Compound & Space group & System & Theory & Remark & Result \\
\hline
rhombohedral Na2CdSnCl6 & R3 & point defect I_{Cl} (site 1 of 2), 1 out of 24 & r2SCAN+D3(BJ)-ATM & doubtful: it includes the strain energy of another functional's geometry & substitution energy 0.92 eV \\
orthorhombic ordered Cd0.4Hg0.6Te & Imm2 & - & GGA-PBEsol & without LO-TO splitting & highest zone-center phonon 151 cm-1 \\
Cd6STe5 & C222 & - & r²SCAN & - & lattice constant a 6.447 Å; lattice constant b 19.29 Å; lattice constant c 6.446 Å \\
LaRh2ZnSi & P4/nmm & neutral Si vacancy, 30-atom cell & GGA-PBEsol & - & density of states within about 0.4 eV of the Fermi level 0.451 states/eV per atom \\